Calculated properties

Crystal & Symmetry & Functional & Result \\
\hline
CeHBrCl & P63mc & r2SCAN+rVV10 & exfoliation energy per unit area 12.4 meV/Å^2; exfoliation energy 43 meV per atom; vacuum level difference between the two sides of the monolayer 0.05 eV; net magnetisation M of the isolated layer 1 μB per formula unit \\
C4H6CdClN3O3S & P-1 & r2SCAN+rVV10 & exfoliation energy per unit area 37.0 meV/Å^2; exfoliation energy 72 meV per atom; single-layer ionization energy (IE) 7.35 eV; electron affinity (EA) of a single layer 2.96 eV \\
gallium oxide chloride & Pmmn, orthorhombic & r2SCAN+rVV10 & exfoliation energy per unit area 14.8 meV/Å^2; exfoliation energy 30 meV per atom; single-layer ionization energy (IE) 8.31 eV; electron affinity (EA) of a single layer 3.52 eV \\
CuPd₂Te₆ & P-31m, trigonal & r2SCAN+rVV10 & exfoliation energy per unit area 49.2 meV/Å^2; exfoliation energy 230 meV per atom; exfoliation energy relative to a lower-energy bulk stacking 49.5 meV/Å^2; monolayer DOS at E_F 0.81 per eV per atom; work function of the layer 4.95 eV \\